First-principles data

## O(2×1)/Mo(110) with threefold-hollow adsorption at θ_O = 0.5, surface Mo atom (bonded to O and 10 Mo, and to 2 C of the adsorbate; 0.9 Å below the adsorbate-free surface's top heavy atom) beside intact adsorbed RuCpEt(CO)2, adsorbate coverage of 0.89 per nm²
r²SCAN+rVV10 results
interatomic distance between bonded Mo and O atoms: 2.13 angstrom
minimum bond distance r<sub>min</sub>(Mo–Mo): 2.58 angstrom
longest Mo-Mo bond distance: 3.42 angstrom
shortest surface–adsorbate Mo–C distance: 2.26 angstrom
longest Mo–C(ads) bond length: 2.30 angstrom